First-principles data

formula; theory; remark; first moment of the d-projected DOS of top-layer Ru, relative to the Fermi level [eV]
Sb-doped Ru(0001) with 0.25 ML Sb substituted in the surface layer; DFT (PBEsol); the added element's arrangement is assumed; -1.45